Simulation summary

CHCHCCHCCH(ads) on Ir(100) by rev-vdW-DF2 -> closest C(ads)–Ir(surf) contact 2.00 Å, r_max(C–C), adsorbate-internal bonds 1.50 Å